L12 TiAl3 [Pm-3m], dilute Cu solute by r²SCAN (remark: it replaces Al) → heat of solution at saturation -0.22 eV, change of volume -4.7 Å³ per solute atom
Mg6In5Sn [Immm], (011) surface, ending in half a plane of Sn over Mg by r²SCAN → outer atoms move out from slab middle (Sn) -0.23 Å
Ag2Zn3F8 [C2/m], Ag on Zn's site, site 4h at 0 0.26 0.5 by r2SCAN with HSE06 band edges → emission width at 300 K (electron capture at charge 0) 0.56 eV
Y$_2$MgSe$_4$ spinel, Mg-site Li by r2SCAN+rVV10 with HSE06 band edges (remark: further charges may be stable) → unpaired electrons (charge 0) 1, unpaired electrons (charge -1) 0.00
Ti$_{1.5}$V$_{0.5}$GaC [P6$_3$/mmc], random mixed crystal by r²SCAN → energy of formation -0.79 eV/atom
phenacite-type Zn$_2$GeO$_4$(11$\bar{2}$0) surface, terminated by O over 2 O by r²SCAN → filled surface states above valence top 0.75 eV, tensile surface stress averaged over directions -0.5 N/m
Eu$_3$InO [Pm$\bar{3}$m], dilute Te impurity by r2SCAN+rVV10 (remark: it replaces In) → heat of solution at saturation -0.12 eV, change of volume -3.2 Å³ per solute atom
ordered CuInSe$_{1.5}$S$_{0.5}$ [C2], electron trapped by its own lattice distortion by r²SCAN (remark: no self-trapped carrier was found) → trapping energy 0.00 eV
Ba$_3$Zr$_2$Se$_7$(101) surface [I4/mmm], terminated by a half layer of Ba over Se by r2SCAN+rVV10 → tensile surface stress averaged over directions 0.6 N/m
low quartz (SiO$_2$), Cu–Mg complex ($\mathrm{Cu_{i}}$–$\mathrm{Mg_{Si}}$) by HSE (remark: the host may rearrange around Mg_Si–Cu_i(-3); Mg_Si–Cu_i(-3) may not be converged; Mg_Si–Cu_i can rearrange into a lower defect; the host may rearrange around Cu_i(-1)) → binding energy (positive if they attract) (Mg_Si(-2) + Cu_i(-1) → Mg_Si–Cu_i(-3)) -0.42 eV
CaCN$_2$ [R$\bar{3}$m], N self-interstitial by r2SCAN with HSE06 band edges → emission width at 300 K (electron capture at charge 0) 0.88 eV
bixbyite In$_2$O$_3$, F–F complex ($\mathrm{F_{i}}$–$\mathrm{F_{i}}$) by r²SCAN (remark: F_i–F_i(0) can rearrange into a lower defect; F_i–F_i can rearrange into a lower defect; F_i can rearrange into a lower defect) → binding energy (positive if they attract) (F_i(0) + F_i(0) → F_i–F_i(0)) 0.11 eV